Calculated properties

At the GGA-PBEsol level, Ag2InScF6 (Fm-3m) shows a calculated direct gap E_g,dir of 0.333 eV.

According to PBE0, 2H-AsGa has a calculated direct gap E_g,dir of 1.435 eV. In the lab, AsGa (F-43m) shows a band gap of 1.42 eV (300 K, bulk).

According to GW (G0W0 from PBE), ClNPbZn (P3m1) has a calculated direct gap E_g,dir of 2.447 eV.

According to GGA-PBE, BaMgOSe (Pm) has a calculated direct gap E_g,dir of 1.948 eV.

According to PBE0@PBE, BaHf2O6Sr (Fm-3m) has a calculated direct gap E_g,dir of 6.163 eV.

At the HSE06 level, rock-salt ZnO (Fm-3m) (-1% biaxial strain in the (001) plane) shows a calculated direct gap E_g,dir of 3.931 eV. As measured, unstrained ZnO (P63mc) has a band gap of 3.37 eV (300 K).

At the GGA-PBEsol level, Ca2O6SeTe (Pm) shows a calculated direct gap E_g,dir of 1.874 eV.

At the RPBE level, zinc-blende AlSb (under biaxial strain of +4.5% in the (111) plane) shows a calculated direct gap E_g,dir of 0.473 eV. In experiments on unstrained AlSb (zincblende, F-43m), the smallest direct gap is 2.22 eV (298 K, electroreflectance).